Calculated properties

crystal & method & R(Ga-Cl_LG) in the reactant, LG = leaving group [angstrom] & overall Wiberg-Mayer bond order between the leaving ligand and the rest of the complex & relaxed force constant of the bond that breaks [N/m] & QTAIM charge of the leaving ligand in the reactant [e] & D_e (frozen fragment geometries) [kJ mol⁻¹] \\
\hline
gas-phase reaction GaFCl2 → GaFCl + Cl & PBE0-D3(BJ) & 2.094 & 1.02 & 280 & -0.53 & 404 \\